Simulation summary

| crystal | system | method | remark | QCC C_Q for In-115 [MHz] |
|---|---|---|---|---|
| amorphous InGaZnO_x (In/Ga/Zn molar ratio 2/2/1) | In atom (bonded to 6 O; 3.11 Å from the defect) at interstitial H (charge -1; as H on metal; nearest metals Ga at 1.5 Å, Ga at 2.5 Å, In at 2.6 Å, In at 3.0 Å and In at 3.1 Å) | HSE06 on r2SCAN geometries | such values missed their lab check, which had only other elements; a learned potential made the glass; usually not the lowest form at this charge; includes a lasting rearrangement of the glass | -219 |